Computed values

We ran ωB97X-D3(BJ) on the gas-phase protolysis Ir(C2H4)2Cp + N2H4 → Ir(NH2NH)(C2H4)2 + CpH and found that its entropy of activation at 298 K and 1 bar (singlet pathway, from separated reactants) is -182.4 J/(mol K) and its ZPE contribution to ΔH‡ relative to the separated reactants on the singlet surface is -3.9 kJ/mol.
When the band of the antisymmetric deformation of SiH3 bonded to Ge (2 modes per cell) at the reacting site after the step SiH4(g) → SiH3* + H* (at neighbouring atoms of two dimers in one row (bare Ge and bare Ge)) on clean Si(001)-2×1 (2.4 nm² cell) is calculated with rev-vdW-DF2 (remark: not checked against measurements; the product may have lower forms), the IR intensity per cell with the field normal to the surface is 1.2 km/mol.
When the gas-phase ion-pair formation e⁻ + Sc(SiMe3)Cl2 → Sc(SiMe3)Cl⁺ (rearranged) + Cl⁻ + e⁻ is calculated with ωB97M-V//ωB97X-D3(BJ) (remark: not checked against measurements), the minimum energy thermochemically required for the reaction at 0 K is 7.49 eV.
When the reaction Mg-O + H2O → Mg-OH + H-O of one molecule with one Mg-O bond in CaMgSi2O6 (amorphous) (at one 1.97 Å bond picked as typical, with the attacked Mg bonded to 6 O, and the leaving O to 1 Si, 1 Mg and 1 Ca at angles of 101° and 129° to the bond, at the transition state) is calculated with r²SCAN+rVV10 (remark: a learned potential made the glass; other bonds change too; the attacked bond doesn't fully break), the partial charge of the attacked magnesium from Bader analysis is 1.69 e, the partial charge (Bader) on the leaving O is -1.50 e, the Bader charge q of the O from the incoming molecule is -1.43 e and the Bader effective charge of the H atom that undergoes transfer is 0.65 e.
We ran LAK ΔSCF on r²SCAN geometries on an O atom (of a hydroxyl; neighbours Ga at 1.81 Å (which has 4 O), Zn at 1.96 Å (4 O); H at 1.034 Å; 1.03 Å from the defect) at interstitial H (charge +1; as a hydroxyl; nearest metals Ga at 2.2 Å, Zn at 2.3 Å, Zn at 2.4 Å, In at 3.1 Å and Ga at 3.1 Å) in low-density amorphous InGaZnO4 (4.75 g/cm³) (remark: a learned potential made the glass; includes a lasting rearrangement of the glass; without the cell's charged background, about 0.2 eV higher per unit of positive charge) and found that its O 1s core-level binding energy shift relative to the O average in the defect-free film is 1.48 eV.
We ran r²SCAN+rVV10 on polar orthorhombic Hf0.25Zr0.75O2 with Ge substituting for 6.25% of the cations (stress-free, one quasi-random Zr23Hf7Ge2O64 cell, uniform polarization reversal through the tetragonal structure) and found that its mean anion travel with respect to the cation sublattice is 0.478 angstrom and its average dynamical charge per anion along the switching path is -1.94 e.
When an In atom (bonded to 5 O; 3.21 Å from the defect) at an O vacancy (charge 0; the missing O was bonded to 1 In, 1 Ga and 1 Zn; nearest metals Ga at 1.5 Å, In at 1.7 Å, Zn at 2.3 Å, In at 3.2 Å and Zn at 3.4 Å) in a-InGaZnO (In:Ga:Zn = 4:2:3) is calculated with HSE06 on r²SCAN geometries (remark: such values missed their lab check, which had only other elements; a learned potential made the glass; the sign means little, as η is near 1), the ¹¹⁵In quadrupolar coupling constant C_Q is 144 MHz.
We ran transition-state theory on optB88-vdW//r²SCAN+rVV10 on (cyclopentadienyl)tris(dimethylamido)hafnium adsorbed on a full inhibitor layer of aniline (bound by aniline + OH* → C6H6N* + H2O; 4.2 per nm²), less one molecule per cell, on amorphous HfO2 surface with an OH density of 6.7 nm⁻² (1.19 nm² cell) (remark: not checked against measurements; one patch of a glass that a learned potential made; with estimated vibrations) and found that its Arrhenius E_des for intact molecular desorption at 250 °C is 0.95 eV, its log10(k_des/s⁻¹) for molecular desorption at 150 °C is 7.7, its log10(k_des/s⁻¹) for molecular desorption at 250 °C is 9.9 and its log10(k_des/s⁻¹) for molecular desorption at 350 °C is 11.4.
We ran LC-ωPBE on a dangling bond of N3≡Ga• type near the Si3N4 interface with both polar faces of Al0.25Ga0.75N (0.6 Å into the Al0.25Ga0.75N from interface 1, the metal face, (0001), of Al0.25Ga0.75N against Si3N4, total charge 0, reaction: among the atoms of Ga• + HF, a step that breaks Al-H and N-H and forms H-H) (remark: one path at one site in one model; a carrier stays in the bands, so the reacting atoms have another charge; not checked against measurements) and found that its energy of the separated products relative to the separated reactants is -0.44 eV.
We ran DFT-r2SCAN on a Ga atom (bonded to 4 O; to 5 O without the defect; 2.45 Å from the defect) at an O vacancy (charge +2; the missing O was bonded to 3 In and 1 Ga; nearest metals In at 2.2 Å, In at 2.3 Å, In at 2.4 Å, Ga at 2.4 Å and In at 3.1 Å) in amorphous In-Ga-Zn oxide (In:Ga:Zn = 4:1:1) (remark: such values missed their lab check; a learned potential made the glass) and found that its ⁷¹Ga quadrupolar coupling constant C_Q is 10.5 MHz and its asymmetry parameter η of the electric field gradient tensor is 0.88.
We ran DFT-r2SCAN on Cl on O's site in amorphous Ga2O3 (charge -1, as a chloride ion, with two electrons trapped near it, with Cl bonded to Ga at 2.24 Å, Ga at 2.34 Å) (remark: a learned potential made the glass) and found that its ω_max of the defect (harmonic, host fixed) is 328 cm-1 and its Bader charge of that Cl is -0.65 e.
When the abstraction reaction NbBr5 + CH3 → NbBr4 + CH3Br in the gas phase is calculated with PBE0-D3(BJ)//ωB97X-D3(BJ) (remark: the same calculation in ωB97M-V missed its lab check on transition metals' reaction enthalpies), the reaction enthalpy ΔH_r (298 K) is -83.5 kJ/mol.
When an isolated slab with 6 metal-atom layers built from bulk P42/nmc Hf0.5Zr0.5O2 in the (110) orientation (indexed on a 3.6 × 3.6 × 5.2 Å cell, Hf and Zr in alternate planes, with 1 NH3 taken up on each face per 26 Å² cell) is calculated with r²SCAN+rVV10 (remark: not checked against measurements; it may have no barrier to the lower form; only metastable), the surface stress along the 5.06 Å cell edge (tensile positive) is -1.22 N/m, the surface stress component perpendicular to the 5.06 Å axis (positive in tension) is 0.01 N/m and the shear surface stress along the 5.06 Å cell edge (absolute value) is 0.00 N/m.
We ran r²SCAN+rVV10 with HSE06 band edges on a vanadium atom occupying a germanium lattice site in cristobalite-like GeSe2 in I-42d, no. 122 (in the growth that favours it most, with chemical potentials relative to the elements of -2.57 eV for V and -0.89 eV for Ge) (remark: not checked against measurements) and found that its defect formation energy of the +1 charge state for E_F at the valence band edge is 0.43 eV, its defect formation energy of the 0 charge state for E_F at the valence band edge is 0.85 eV, its defect formation energy of the -1 charge state for E_F at the valence band edge is 2.19 eV, its defect formation energy of the -2 charge state for E_F at the valence band edge is 4.53 eV, its defect formation energy of the -3 charge state for E_F at the valence band edge is 6.67 eV and its formation energy (E_F = E_g/2) is 0.85 eV.
We ran r²SCAN+rVV10 on GaN (wurtzite), Gd content 4.17% of cation sites (stress-free, one quasi-random Ga46Gd2N48 cell) and found that its cell volume divided by the number of cation sites is 23.13 Å^3, its axial ratio is 1.624 and its u_avg (wurtzite internal parameter) is 0.3774.
We ran vdW-DF2 on Zr(NEtMe)4 adsorbed on bare Pt(111) (coverage 0.60 per nm², intact) and found that its d_min(Zr_ads-Pt_surf) is 2.94 angstrom.